Relaxed structures from a DFT study of Zr on B's site in free-standing monolayer h-BN

They can include metastable forms and reference structures, such as a clean host or a free molecule. Learned potentials proposed many of the starting structures, and made any amorphous part.

A slab (B80N81Zr, charge +2, net moment 1 μB), relaxed in r2SCAN+rVV10:
162
Lattice="22.4948 0 0 -11.2474 19.4811 0 0 0 16" pbc="T T F"
N -5 10.101 6.941
N -2.5 10.1 6.918
N 0 10.1 6.912
N 2.5 10.1 6.916
N 5 10.101 6.939
B -3.75 10.822 6.922
B -1.25 10.822 6.902
B 1.25 10.822 6.901
B 3.75 10.822 6.918
N -3.75 12.266 6.919
N -1.25 12.265 6.889
N 1.25 12.265 6.886
N 3.75 12.266 6.913
B -2.5 12.987 6.903
B 0 12.987 6.883
B 2.5 12.987 6.897
N -2.5 14.431 6.913
N 0 14.431 6.885
N 2.501 14.431 6.905
B -1.25 15.152 6.901
B 1.25 15.152 6.896
B 3.749 15.152 6.949
N -1.25 16.596 6.916
N 1.25 16.596 6.91
B 0 17.317 6.916
B 2.499 17.317 6.948
N 0 18.76 6.935
B 7.504 0.002 7.047
B 9.999 0.001 6.96
B 12.496 0.001 6.956
B 14.991 0.002 7.038
N 9.997 1.444 6.977
N 12.498 1.444 6.974
B 8.748 2.166 7.015
B 11.248 2.165 6.974
B 13.747 2.166 7.01
N 8.748 3.608 7.016
N 11.247 3.608 6.983
N 13.747 3.608 7.013
B 7.5 4.33 7.044
B 9.998 4.329 6.991
B 12.497 4.329 6.99
B 14.995 4.33 7.041
N 7.499 5.772 7.016
N 9.998 5.772 6.987
N 12.497 5.772 6.987
N 14.996 5.772 7.015
B -3.753 6.497 7.045
B 3.753 6.497 7.046
B 6.25 6.493 7.016
B 8.749 6.493 6.992
B 11.247 6.494 6.983
B 13.746 6.493 6.991
B 16.245 6.493 7.014
N -3.75 7.937 6.979
N -1.25 7.936 6.986
N 1.25 7.936 6.985
N 3.751 7.937 6.979
N 6.249 7.935 6.98
N 8.748 7.936 6.985
N 11.247 7.936 6.987
N 13.747 7.936 6.984
N 16.246 7.936 6.979
B -5 8.658 6.962
B -2.5 8.658 6.957
B 0 8.658 6.957
B 2.501 8.658 6.956
B 5 8.658 6.962
B 7.499 8.658 6.977
B 9.998 8.658 6.992
B 12.497 8.658 6.992
B 14.996 8.658 6.977
N 7.5 10.101 6.979
N 9.998 10.101 7.015
N 12.497 10.101 7.015
N 14.995 10.101 6.979
B -6.249 10.821 6.963
B 6.249 10.821 6.96
B 8.749 10.822 7.014
B 11.248 10.821 7.043
B 13.746 10.822 7.015
N -6.249 12.264 6.981
N 6.249 12.264 6.976
B -7.497 12.982 7.047
B -4.999 12.986 6.959
B 4.999 12.986 6.951
B 7.497 12.982 7.042
N -5 14.43 6.989
N 5 14.43 6.978
B -3.749 15.152 6.96
N -3.749 16.596 6.989
N 3.75 16.596 6.976
B -2.499 17.317 6.957
N -2.498 18.76 6.98
N 2.499 18.761 6.971
N 7.497 1.444 7.064
N 14.998 1.444 7.057
B 6.251 2.167 7.142
B 16.244 2.167 7.135
N 6.249 3.608 7.113
N 16.245 3.608 7.109
B 5.003 4.33 7.141
B 17.492 4.33 7.138
N -2.503 5.777 7.107
N 0 5.776 7.141
N 2.503 5.777 7.108
N 4.999 5.77 7.063
N 17.495 5.77 7.062
B -1.252 6.498 7.074
B 1.252 6.498 7.074
N 8.75 12.266 7.061
N 11.247 12.265 7.111
N 13.745 12.266 7.063
B 9.999 12.983 7.139
B 12.496 12.983 7.14
N -7.496 14.424 7.111
N 7.496 14.425 7.104
B -6.246 15.148 7.078
B 6.246 15.148 7.068
N -6.245 16.593 7.146
N 6.245 16.593 7.134
B -4.994 17.316 7.078
B 4.994 17.316 7.066
N -4.992 18.76 7.112
N 4.993 18.76 7.1
B 5.02 0.002 7.248
B 17.475 0.002 7.238
B 2.512 4.346 7.244
B 19.983 4.346 7.242
B 8.739 15.132 7.241
B 13.756 15.132 7.246
N 5 1.445 7.265
N 17.495 1.445 7.257
N 3.752 3.607 7.263
N 18.743 3.607 7.26
B 0 4.35 7.309
N 9.999 14.428 7.261
N 12.496 14.428 7.263
B -7.48 17.306 7.314
B 7.48 17.306 7.305
B 3.758 2.17 7.382
B 18.736 2.17 7.377
N -1.262 3.634 7.387
N 1.262 3.634 7.388
B 11.247 15.141 7.38
N -8.73 16.571 7.391
N 8.73 16.571 7.385
N -7.469 18.756 7.392
N 7.469 18.756 7.384
N 2.506 1.447 7.642
N 19.989 1.446 7.638
N 11.247 16.587 7.64
B -1.276 2.233 7.678
B 1.276 2.233 7.68
B -9.951 17.259 7.681
B 9.951 17.259 7.678
B -8.675 19.469 7.682
B 8.675 19.469 7.676
N 0 1.634 8.044
N -9.832 18.664 8.046
N 9.831 18.664 8.042
Zr -0.002 0 9.117

A slab (B80N81Zr, charge +1), relaxed in r2SCAN+rVV10:
162
Lattice="22.4948 0 0 -11.2474 19.4811 0 0 0 16" pbc="T T F"
N -5 10.1 6.946
N -2.5 10.1 6.918
N 0 10.1 6.911
N 2.5 10.1 6.919
N 5 10.1 6.946
B -3.75 10.822 6.923
B -1.25 10.822 6.899
B 1.25 10.822 6.9
B 3.751 10.822 6.924
N -3.751 12.266 6.919
N -1.25 12.265 6.881
N 1.251 12.265 6.882
N 3.751 12.266 6.92
B -2.5 12.987 6.9
B 0 12.987 6.878
B 2.5 12.987 6.9
N -2.501 14.431 6.911
N 0 14.431 6.882
N 2.501 14.431 6.912
B -1.25 15.152 6.9
B 1.25 15.152 6.9
N -1.25 16.596 6.919
N 1.25 16.596 6.919
B 0 17.318 6.924
N 0 18.761 6.945
B 9.999 0.002 6.967
B 12.496 0.002 6.968
N 9.997 1.444 6.983
N 12.498 1.444 6.983
B 8.75 2.167 7.019
B 11.248 2.166 6.98
B 13.746 2.167 7.019
N 8.748 3.608 7.017
N 11.248 3.608 6.986
N 13.747 3.608 7.017
B 7.501 4.331 7.046
B 9.999 4.33 6.993
B 12.496 4.33 6.993
B 14.994 4.331 7.046
N 7.499 5.771 7.018
N 9.998 5.772 6.99
N 12.497 5.772 6.99
N 14.996 5.771 7.017
B 6.251 6.494 7.021
B 8.75 6.494 6.995
B 11.248 6.493 6.987
B 13.745 6.494 6.995
B 16.244 6.494 7.019
N -3.751 7.936 6.986
N -1.25 7.935 6.994
N 1.25 7.936 6.995
N 3.751 7.937 6.988
N 6.25 7.935 6.985
N 8.749 7.936 6.989
N 11.248 7.936 6.993
N 13.746 7.936 6.989
N 16.245 7.935 6.984
B -2.501 8.659 6.962
B 0 8.659 6.963
B 2.502 8.659 6.963
B 5.002 8.658 6.969
B 7.5 8.657 6.984
B 9.998 8.657 6.998
B 12.497 8.657 6.999
B 14.995 8.657 6.983
B 17.493 8.658 6.968
N 7.5 10.101 6.988
N 9.999 10.101 7.025
N 12.497 10.101 7.025
N 14.995 10.101 6.988
B 6.25 10.82 6.971
B 8.749 10.82 7.026
B 13.746 10.82 7.027
B 16.245 10.82 6.971
N -6.249 12.264 6.991
N 6.25 12.264 6.99
B -4.999 12.985 6.965
B 4.999 12.985 6.964
N -5 14.43 6.997
N 5 14.43 6.996
B -3.748 15.151 6.964
B 3.748 15.151 6.964
N -3.75 16.596 6.995
N 3.75 16.596 6.995
B -2.498 17.317 6.962
B 2.498 17.317 6.963
N -2.499 18.761 6.986
N 2.499 18.761 6.987
B 7.505 0.002 7.055
B 14.99 0.002 7.056
N 7.497 1.444 7.07
N 14.998 1.444 7.07
N 6.249 3.608 7.118
N 16.246 3.608 7.118
N -2.503 5.777 7.123
N 2.504 5.777 7.124
N 5 5.77 7.071
N 17.495 5.77 7.07
B -1.252 6.5 7.089
B 1.253 6.5 7.09
B 3.755 6.499 7.057
B 18.74 6.499 7.055
B 11.248 10.819 7.055
N 8.75 12.266 7.077
N 11.248 12.265 7.128
N 13.745 12.266 7.079
B 7.497 12.98 7.061
B 14.998 12.98 7.062
N -7.496 14.424 7.129
N 7.496 14.424 7.128
B -6.245 15.146 7.092
B 6.245 15.146 7.091
B -4.992 17.316 7.09
B 4.992 17.316 7.09
N -4.993 18.761 7.123
N 4.993 18.761 7.124
B 6.253 2.168 7.151
B 16.242 2.168 7.15
B 5.005 4.331 7.151
B 17.49 4.331 7.15
N 0 5.776 7.16
B 9.999 12.981 7.159
B 12.496 12.981 7.16
N -6.245 16.593 7.162
N 6.245 16.593 7.161
B 5.023 0.002 7.263
B 17.472 0.002 7.263
N 5.001 1.445 7.28
N 17.495 1.445 7.28
N 3.752 3.608 7.28
N 18.743 3.608 7.279
B 2.514 4.349 7.263
B 19.981 4.349 7.262
B 0 4.353 7.331
N 9.999 14.428 7.287
N 12.496 14.427 7.288
B 8.738 15.13 7.268
B 13.757 15.129 7.269
B -7.478 17.305 7.334
B 7.478 17.305 7.333
B 3.761 2.171 7.399
B 18.734 2.171 7.398
N -1.262 3.636 7.41
N 1.263 3.636 7.411
B 11.248 15.138 7.406
N -8.729 16.57 7.415
N 8.73 16.57 7.414
N -7.467 18.756 7.412
N 7.467 18.756 7.411
N 2.507 1.447 7.661
N 19.988 1.447 7.66
B -1.278 2.236 7.697
B 1.278 2.236 7.697
N 11.248 16.587 7.666
B -9.95 17.257 7.701
B 9.95 17.256 7.701
B -8.672 19.47 7.698
B 8.672 19.47 7.698
N 0 1.636 8.056
N -9.83 18.663 8.06
N 9.83 18.663 8.059
Zr 0 0.001 9.122

A slab (B80N81Zr, charge +1, net moment 2 μB), relaxed in r2SCAN+rVV10:
162
Lattice="22.4948 0 0 -11.2474 19.4811 0 0 0 16" pbc="T T F"
N 0 10.1 6.846
B -1.25 10.822 6.837
B 1.25 10.822 6.836
N -1.25 12.266 6.816
N 1.25 12.266 6.815
B -2.5 12.987 6.836
B 0 12.987 6.81
B 2.501 12.987 6.832
N -2.5 14.431 6.843
N 0 14.431 6.811
N 2.501 14.431 6.839
B -1.25 15.153 6.83
B 1.25 15.153 6.828
N -1.25 16.596 6.848
N 1.25 16.596 6.846
B 9.998 0.001 6.906
B 12.497 0.001 6.904
N 9.997 1.444 6.928
N 12.498 1.444 6.926
B 11.248 2.165 6.927
N 11.248 3.608 6.938
B 12.498 4.329 6.949
N 9.998 5.772 6.949
N 12.497 5.772 6.948
B 11.248 6.494 6.947
N -3.75 7.937 6.934
N -1.25 7.936 6.932
N 1.25 7.936 6.932
N 3.751 7.937 6.935
N 6.249 7.935 6.942
N 8.748 7.936 6.95
N 13.747 7.937 6.95
N 16.246 7.935 6.941
B -5 8.658 6.921
B -2.5 8.658 6.905
B 0 8.657 6.9
B 2.5 8.658 6.904
B 5 8.658 6.92
B 7.499 8.658 6.942
B 14.996 8.658 6.943
N -5 10.101 6.895
N -2.5 10.1 6.859
N 2.5 10.1 6.857
N 5 10.101 6.893
N 7.5 10.102 6.944
N 14.995 10.102 6.946
B -6.249 10.822 6.924
B -3.75 10.822 6.868
B 3.75 10.822 6.865
B 6.25 10.822 6.921
N -6.249 12.265 6.94
N -3.75 12.266 6.859
N 3.75 12.266 6.855
N 6.249 12.265 6.935
B -5 12.987 6.907
B 5 12.987 6.902
N -4.999 14.43 6.933
N 5 14.43 6.927
B -3.75 15.152 6.898
B 3.75 15.152 6.892
N -3.749 16.596 6.927
N 3.75 16.596 6.921
B -2.5 17.317 6.896
B 0 17.317 6.853
B 2.5 17.317 6.891
N -2.499 18.761 6.924
N 0 18.761 6.878
N 2.499 18.761 6.919
B 7.501 0.001 7.002
B 14.994 0.001 6.995
N 7.496 1.444 7.025
N 15 1.444 7.019
B 8.746 2.165 6.973
B 13.749 2.165 6.969
N 8.747 3.608 6.976
N 13.748 3.608 6.973
B 7.497 4.328 7.011
B 9.997 4.329 6.951
B 14.998 4.328 7.007
N 4.999 5.769 7.031
N 7.498 5.771 6.981
N 14.997 5.771 6.979
N 17.497 5.769 7.028
B -3.751 6.496 7.007
B -1.251 6.496 7.029
B 1.251 6.496 7.03
B 3.752 6.496 7.009
B 6.248 6.492 6.982
B 8.748 6.493 6.957
B 13.747 6.493 6.955
B 16.247 6.492 6.98
N 11.248 7.937 6.954
B 9.998 8.659 6.961
B 12.497 8.659 6.961
N 9.998 10.102 6.989
N 12.497 10.102 6.99
B 8.749 10.824 6.987
B 11.248 10.824 7.023
B 13.746 10.824 6.989
N 8.75 12.267 7.037
N 13.745 12.267 7.04
B -7.497 12.984 7.016
B 7.498 12.984 7.011
B -6.247 15.149 7.033
B 6.248 15.15 7.027
B -4.996 17.316 7.028
B 4.997 17.316 7.02
B 6.246 2.165 7.116
B 16.249 2.165 7.11
N 6.248 3.607 7.086
N 16.247 3.607 7.081
B 4.998 4.326 7.119
B 17.497 4.326 7.115
N -2.503 5.778 7.068
N 0 5.777 7.097
N 2.503 5.778 7.07
N 11.248 12.266 7.098
B 10 12.989 7.128
B 12.496 12.989 7.129
N -7.495 14.424 7.076
N 7.496 14.424 7.071
N -6.244 16.592 7.1
N 6.244 16.592 7.092
N -4.992 18.76 7.066
N 4.993 18.76 7.059
B 5.015 0 7.22
B 17.48 0 7.213
N 4.999 1.444 7.247
N 17.496 1.444 7.241
N 3.75 3.606 7.249
N 18.745 3.606 7.244
B -2.507 4.343 7.218
B 2.508 4.343 7.221
B -8.74 15.138 7.228
B 8.74 15.138 7.224
B 0 4.346 7.282
N 9.999 14.43 7.256
N 12.496 14.43 7.258
B -7.483 17.308 7.286
B 7.484 17.308 7.28
B 3.747 2.163 7.383
B 18.748 2.163 7.378
N -1.263 3.639 7.364
N 1.263 3.639 7.366
B 11.247 15.154 7.391
N -8.727 16.568 7.372
N 8.727 16.568 7.367
N -7.464 18.755 7.368
N 7.465 18.755 7.362
N 2.506 1.447 7.66
N 19.988 1.447 7.656
B -1.264 2.236 7.706
B 1.263 2.236 7.709
N 11.247 16.588 7.665
B -9.942 17.269 7.715
B 9.942 17.269 7.712
B -8.678 19.457 7.712
B 8.678 19.457 7.707
N 0 1.67 8.089
N -9.8 18.646 8.096
N 9.799 18.646 8.093
Zr -0.001 0.002 9.19

A slab (B80N81Zr, net moment 1 μB), relaxed in r2SCAN+rVV10:
162
Lattice="22.4948 0 0 -11.2474 19.4811 0 0 0 16" pbc="T T F"
B -1.25 10.822 6.848
B 1.25 10.822 6.847
N -1.25 12.265 6.837
N 1.25 12.265 6.836
B 0 12.987 6.837
B 2.5 12.987 6.849
N 0 14.431 6.844
B 9.999 0.001 6.941
B 12.497 0.001 6.938
B 11.248 6.493 6.948
N -3.75 7.936 6.925
N -1.25 7.936 6.934
N 1.25 7.936 6.932
N 3.751 7.936 6.921
N 6.249 7.935 6.922
N 8.748 7.936 6.938
N 11.248 7.937 6.948
N 13.747 7.936 6.937
N 16.246 7.935 6.924
B -5 8.658 6.904
B -2.5 8.657 6.903
B 0 8.657 6.905
B 2.5 8.657 6.899
B 5 8.657 6.902
B 7.499 8.658 6.925
B 14.996 8.658 6.924
N -5 10.1 6.875
N -2.5 10.1 6.859
N 0 10.1 6.857
N 2.5 10.1 6.856
N 5 10.1 6.873
N 7.5 10.101 6.924
N 14.995 10.101 6.922
B -6.249 10.822 6.899
B -3.75 10.822 6.86
B 3.75 10.822 6.858
B 6.25 10.822 6.899
N -6.249 12.265 6.912
N -3.75 12.266 6.857
N 3.75 12.266 6.855
N 6.25 12.265 6.912
B -5 12.987 6.894
B -2.5 12.987 6.851
B 5 12.987 6.893
N -4.999 14.43 6.926
N -2.5 14.431 6.866
N 2.5 14.431 6.863
N 5 14.43 6.925
B -3.749 15.152 6.91
B -1.25 15.152 6.86
B 1.25 15.153 6.859
B 3.75 15.152 6.908
N -3.748 16.596 6.947
N -1.25 16.596 6.878
N 1.25 16.596 6.876
N 3.749 16.596 6.943
B -2.499 17.317 6.924
B 0 17.318 6.883
B 2.499 17.318 6.92
N 0 18.761 6.908
B 7.503 0.001 7.029
B 14.993 0.001 7.027
N 9.997 1.444 6.965
N 12.498 1.444 6.964
B 8.747 2.165 7.004
B 11.248 2.165 6.963
B 13.748 2.165 7.004
N 8.747 3.608 6.998
N 11.248 3.608 6.967
N 13.748 3.608 7
B 7.498 4.329 7.022
B 9.997 4.329 6.97
B 12.498 4.329 6.971
B 14.997 4.329 7.025
N 4.998 5.769 7.024
N 7.498 5.771 6.978
N 9.998 5.772 6.954
N 12.497 5.772 6.954
N 14.997 5.771 6.981
N 17.496 5.769 7.029
B -3.752 6.496 7.005
B -1.251 6.496 7.034
B 1.251 6.496 7.032
B 3.752 6.495 7.001
B 6.248 6.491 6.971
B 8.748 6.493 6.953
B 13.747 6.493 6.954
B 16.247 6.492 6.974
B 9.998 8.658 6.954
B 12.497 8.658 6.952
N 9.998 10.101 6.982
N 12.497 10.101 6.98
B 8.749 10.824 6.972
B 11.248 10.823 7.013
B 13.746 10.824 6.97
N 8.75 12.267 7.014
N 13.745 12.267 7.014
B -7.498 12.984 6.985
B 7.498 12.984 6.985
N -7.496 14.425 7.042
N 7.496 14.425 7.042
B -6.247 15.15 7.015
B 6.247 15.15 7.014
B -4.995 17.317 7.037
B 4.996 17.317 7.035
N -2.498 18.761 6.956
N 2.498 18.761 6.951
N 7.497 1.444 7.053
N 14.998 1.444 7.053
B 6.247 2.165 7.135
B 16.248 2.165 7.137
N 6.249 3.608 7.097
N 16.246 3.608 7.102
B 4.998 4.327 7.121
B 17.497 4.327 7.127
N -2.503 5.778 7.073
N 0 5.778 7.103
N 2.503 5.777 7.068
N 11.248 12.266 7.08
B 9.999 12.989 7.101
B 12.496 12.989 7.101
N -6.244 16.593 7.088
N 6.244 16.593 7.088
N -4.991 18.76 7.083
N 4.992 18.76 7.082
B 5.016 0.001 7.227
B 17.479 0.001 7.228
B -2.508 4.344 7.228
B 2.508 4.344 7.224
N 9.999 14.43 7.217
N 12.496 14.43 7.218
B -8.74 15.138 7.19
B 8.74 15.138 7.19
N 4.999 1.445 7.259
N 17.496 1.445 7.262
N 3.751 3.607 7.253
N 18.744 3.607 7.258
B 0 4.347 7.291
B 11.248 15.153 7.348
N -8.729 16.569 7.335
N 8.729 16.569 7.336
B -7.484 17.309 7.266
B 7.484 17.309 7.267
B 3.748 2.164 7.387
B 18.747 2.164 7.391
N -1.263 3.639 7.375
N 1.263 3.639 7.373
N -7.465 18.756 7.357
N 7.465 18.756 7.359
N 11.248 16.587 7.621
N 2.505 1.447 7.657
N 19.99 1.446 7.66
B -1.264 2.237 7.713
B 1.265 2.237 7.711
B -9.944 17.267 7.675
B 9.944 17.267 7.676
B -8.68 19.457 7.695
B 8.68 19.457 7.697
N 0 1.669 8.094
N -9.806 18.645 8.063
N 9.807 18.644 8.064
Zr 11.248 19.469 9.164

A slab (B80N81Zr, charge +1), relaxed in HSE06:
162
Lattice="22.4557 0 0 -11.2278 19.4472 0 0 0 16" pbc="T T F"
N -4.991 10.083 6.95
N -2.496 10.083 6.938
N 0 10.083 6.934
N 2.496 10.083 6.932
N 4.991 10.083 6.94
B -3.744 10.803 6.937
B -1.248 10.804 6.924
B 1.248 10.804 6.921
B 3.744 10.803 6.93
N -3.744 12.244 6.935
N -1.248 12.244 6.909
N 1.248 12.244 6.908
N 3.744 12.244 6.93
B -2.495 12.964 6.922
B 0 12.965 6.906
B 2.495 12.965 6.92
N -2.496 14.406 6.931
N 0 14.406 6.909
N 2.496 14.406 6.931
B -1.247 15.126 6.922
B 1.247 15.126 6.922
N -1.248 16.567 6.934
N 1.248 16.567 6.937
B 0 17.288 6.936
N 0 18.728 6.949
B 7.493 0.003 7.047
B 9.982 0.002 6.965
B 12.474 0.002 6.969
N 9.98 1.442 6.972
N 12.476 1.442 6.977
B 8.734 2.163 7.003
B 11.228 2.163 6.968
B 13.722 2.163 7.013
N 8.732 3.602 6.995
N 11.228 3.602 6.966
N 13.723 3.602 7.006
B 7.488 4.323 7.023
B 9.981 4.323 6.969
B 12.475 4.323 6.975
B 14.967 4.323 7.038
N 7.486 5.762 6.992
N 9.98 5.762 6.96
N 12.475 5.762 6.966
N 14.97 5.762 7.007
B 3.748 6.488 7.048
B 6.24 6.482 6.999
B 8.734 6.483 6.965
B 11.228 6.482 6.957
B 13.722 6.482 6.975
B 16.215 6.483 7.014
N -3.744 7.923 6.995
N -1.248 7.922 7.01
N 1.248 7.922 7.005
N 3.744 7.923 6.983
N 6.239 7.922 6.964
N 8.733 7.923 6.957
N 11.228 7.923 6.96
N 13.722 7.923 6.966
N 16.217 7.922 6.978
B -2.497 8.645 6.977
B 0 8.645 6.98
B 2.497 8.644 6.969
B 4.993 8.644 6.958
B 7.487 8.642 6.957
B 9.981 8.642 6.965
B 12.475 8.642 6.969
B 14.969 8.642 6.968
B 17.463 8.644 6.971
N 7.487 10.084 6.963
N 9.981 10.084 6.992
N 12.475 10.084 6.995
N 14.969 10.083 6.972
B 6.239 10.802 6.957
B 8.734 10.802 6.998
B 11.228 10.801 7.023
B 13.722 10.802 7.003
B 16.217 10.801 6.965
N -6.238 12.243 6.985
N 6.239 12.243 6.98
B -4.99 12.962 6.97
B 4.99 12.963 6.966
B 7.484 12.957 7.044
B 14.972 12.957 7.047
N -4.991 14.405 7
N 4.991 14.405 7.001
B -3.741 15.125 6.974
B 3.741 15.125 6.976
N -3.743 16.567 7
N 3.743 16.567 7.006
B -2.493 17.287 6.969
B 2.493 17.288 6.975
N -2.494 18.728 6.985
N 2.494 18.729 6.993
B 14.963 0.003 7.058
N 7.484 1.442 7.056
N 14.972 1.442 7.069
B 6.242 2.165 7.133
B 16.213 2.165 7.149
N 6.238 3.602 7.099
N 16.217 3.602 7.115
B 4.996 4.324 7.133
B 17.46 4.324 7.149
N -2.5 5.768 7.129
N 2.499 5.768 7.119
N 4.991 5.76 7.055
N 17.465 5.76 7.071
B -1.251 6.489 7.097
B 1.25 6.489 7.092
B 18.707 6.488 7.061
N 8.735 12.245 7.052
N 11.228 12.244 7.098
N 13.721 12.245 7.056
B 9.981 12.959 7.131
B 12.474 12.959 7.132
N -7.483 14.399 7.113
N 7.483 14.399 7.114
B -6.234 15.12 7.085
B 6.234 15.12 7.087
B -4.983 17.286 7.085
B 4.983 17.286 7.093
N -4.983 18.728 7.114
N 4.983 18.728 7.125
B 5.014 0.003 7.246
N 0 5.767 7.163
B 8.723 15.103 7.247
B 13.733 15.103 7.245
N -6.234 16.564 7.151
N 6.234 16.564 7.158
B 17.441 0.003 7.259
N 4.992 1.443 7.261
N 17.464 1.443 7.276
N 3.746 3.601 7.264
N 18.71 3.601 7.278
B 0 4.345 7.327
B 2.51 4.341 7.252
B 19.946 4.341 7.262
N 9.982 14.403 7.26
N 12.474 14.403 7.26
B -7.465 17.275 7.314
B 7.465 17.275 7.321
B 3.754 2.167 7.38
B 18.702 2.167 7.393
N -1.26 3.63 7.405
N 1.261 3.63 7.399
B 11.228 15.112 7.378
N -8.715 16.541 7.39
N 8.715 16.541 7.394
N -7.454 18.724 7.391
N 7.454 18.724 7.401
N 2.502 1.444 7.641
N 11.228 16.558 7.639
N 19.954 1.444 7.65
B -1.275 2.232 7.687
B 1.276 2.232 7.682
B -9.932 17.226 7.676
B 9.933 17.226 7.679
B -8.656 19.436 7.677
B 8.657 19.436 7.685
N 0.001 1.633 8.047
N -9.812 18.63 8.04
N 9.814 18.629 8.044
Zr -11.226 19.444 9.094

A slab (B80N81Zr, net moment 1 μB), relaxed in HSE06:
162
Lattice="22.4557 0 0 -11.2278 19.4472 0 0 0 16" pbc="T T F"
N -1.248 12.244 6.842
N 1.248 12.244 6.843
B 0 12.965 6.835
N 0 14.406 6.83
B -1.248 15.126 6.845
B 1.248 15.126 6.846
B 9.98 0.001 6.907
B 12.475 0.001 6.908
N 9.979 1.441 6.932
N 12.477 1.441 6.932
B 11.228 2.161 6.937
N -1.248 7.923 6.944
N 1.248 7.923 6.944
B -2.496 8.643 6.925
B 0 8.643 6.917
B 2.496 8.643 6.926
N -4.991 10.083 6.929
N -2.496 10.083 6.885
N 0 10.083 6.87
N 2.496 10.083 6.887
N 4.991 10.083 6.931
B -3.744 10.804 6.898
B -1.248 10.803 6.863
B 1.248 10.803 6.864
B 3.744 10.804 6.9
N -3.744 12.244 6.888
N 3.744 12.244 6.89
B -4.991 12.964 6.934
B -2.496 12.965 6.86
B 2.496 12.965 6.862
B 4.991 12.964 6.937
N -2.496 14.406 6.861
N 2.496 14.406 6.863
B -3.744 15.126 6.912
B 3.744 15.126 6.914
N -3.743 16.567 6.932
N -1.248 16.567 6.855
N 1.248 16.567 6.856
N 3.743 16.567 6.934
B -2.496 17.287 6.898
B 0 17.287 6.859
B 2.496 17.287 6.9
N -2.495 18.728 6.921
N 0 18.728 6.88
N 2.495 18.728 6.923
B 7.488 0.001 6.996
B 14.968 0.001 6.997
N 7.482 1.441 7.02
N 14.973 1.441 7.02
B 8.731 2.161 6.976
B 13.725 2.161 6.977
N 8.732 3.601 6.988
N 11.228 3.601 6.957
N 13.724 3.601 6.988
B 7.484 4.321 7.024
B 9.98 4.321 6.973
B 12.476 4.321 6.972
B 14.971 4.321 7.023
N 4.99 5.759 7.042
N 7.485 5.761 7.005
N 9.98 5.762 6.982
N 12.476 5.762 6.981
N 14.971 5.761 7.004
N 17.466 5.759 7.04
B -3.745 6.485 7.017
B -1.249 6.485 7.03
B 1.249 6.485 7.031
B 3.745 6.485 7.019
B 6.237 6.481 7.005
B 8.733 6.482 6.99
B 11.228 6.482 6.985
B 13.723 6.482 6.99
B 16.218 6.481 7.004
N -3.744 7.923 6.954
N 3.744 7.923 6.956
N 6.238 7.922 6.975
N 8.733 7.923 6.991
N 11.228 7.923 6.999
N 13.723 7.923 6.991
N 16.218 7.922 6.974
B -4.991 8.643 6.95
B 4.991 8.643 6.952
B 7.486 8.643 6.983
B 9.981 8.643 7.006
B 12.475 8.643 7.005
B 14.97 8.643 6.982
N 7.487 10.084 6.987
N 9.981 10.084 7.033
N 12.475 10.084 7.033
N 14.969 10.084 6.986
B -6.238 10.803 6.96
B 6.239 10.803 6.962
B 8.734 10.805 7.03
B 13.722 10.805 7.029
N -6.238 12.243 6.971
N 6.238 12.243 6.973
B -7.484 12.961 7.045
B 7.485 12.961 7.046
N -4.991 14.405 6.952
N 4.991 14.405 6.955
B -6.236 15.123 7.048
B -4.988 17.286 7.028
B 4.988 17.286 7.031
B 6.235 2.161 7.11
B 16.221 2.161 7.11
N 6.237 3.601 7.087
N 16.219 3.601 7.086
B 4.989 4.319 7.118
B 17.466 4.319 7.118
N -2.499 5.767 7.066
N 0 5.767 7.09
N 2.499 5.767 7.067
B 11.228 10.805 7.064
N 8.735 12.246 7.075
N 11.228 12.245 7.134
N 13.721 12.246 7.074
N -7.482 14.399 7.096
N 7.482 14.399 7.098
B 6.236 15.123 7.05
N -6.234 16.563 7.104
N 6.233 16.563 7.106
N -4.984 18.727 7.059
N 4.984 18.727 7.061
B 5.006 0 7.21
B 17.449 0 7.211
N 4.989 1.442 7.234
N 17.467 1.442 7.235
N 3.743 3.6 7.237
N 18.712 3.599 7.237
B -2.503 4.335 7.209
B 2.504 4.335 7.209
B 9.982 12.967 7.16
B 12.474 12.967 7.16
B -8.725 15.111 7.244
B 8.725 15.111 7.245
N -1.26 3.631 7.347
N 1.26 3.631 7.347
B 0 4.337 7.267
N 9.982 14.405 7.28
N 12.474 14.405 7.279
B -7.471 17.278 7.287
B 7.471 17.278 7.289
B 3.741 2.159 7.368
B 18.715 2.159 7.368
B 11.228 15.129 7.408
N -8.712 16.54 7.378
N 8.713 16.54 7.38
N -7.452 18.723 7.36
N 7.452 18.723 7.362
N 2.501 1.444 7.643
N 19.954 1.444 7.644
B -1.262 2.232 7.69
B 1.262 2.232 7.69
N 11.228 16.561 7.673
B -9.924 17.24 7.718
B 9.925 17.24 7.719
B -8.662 19.425 7.702
B 8.662 19.425 7.703
N 0 1.667 8.076
N -9.782 18.617 8.097
N 9.782 18.618 8.097
Zr 0.001 0.009 9.17
